Task: estimate the r2SCAN meta-GGA result for the (100) surface of Ti4O3N [Pm-3m, cubic].
Answer: surface energy 1.06 J m⁻²

Q: What does r2SCAN+rVV10 give for the (112) surface of CdIn4Al2As4Se4 [I-4m2] (remark: may be polar)?
A: The surface energy is 0.68 J m⁻².

Q: What does r2SCAN+rVV10 give for the (-121) surface of NF3 [P-1, triclinic]?
A: The surface energy is 0.10 J m⁻².

Task: estimate the r2SCAN meta-GGA result for the (110) surface of SnGe2O6 [P4_2/mnm, tetragonal].
Answer: surface energy 1.13 J m⁻²

Q: What does DFT-LDA give for the (001) surface of U-V-Mo-Tc compound U8VMo2Tc [Pmmm, orthorhombic]?
A: The surface energy is 2.57 J m⁻².

Task: estimate the r2SCAN meta-GGA result for the (201) surface of Na3Mg3Sc3TeSe8 [Cm, monoclinic].
Answer: surface energy 0.51 J m⁻²

Q: What does r2SCAN+D4 give for the (100) surface of α-GeS?
A: The surface energy is 0.24 J m⁻².

Task: estimate the r2SCAN+rVV10 result for the (131) surface of Na2TiSe3 (sodium titanium selenide) [C2/m, monoclinic].
Answer: surface energy 0.35 J m⁻²

Q: What does r2SCAN+rVV10 give for the (01-13) surface of Ca3La3Bi2Te4 [P-3m1]?
A: The surface energy is 0.65 J m⁻².

Task: estimate the r2SCAN meta-GGA result for the (10-11) surface of AlB2-type CaSi2 [P6/mmm, hexagonal].
Answer: surface energy 0.47 J m⁻²

Q: What does r2SCAN+rVV10 give for the (010) surface of KSbS2 [C2/c, monoclinic]?
A: The surface energy is 0.27 J m⁻².

Q: What does r2SCAN meta-GGA give for the (010) surface of CuBSe2 [Pna2_1, orthorhombic]?
A: The surface energy is 0.25 J m⁻².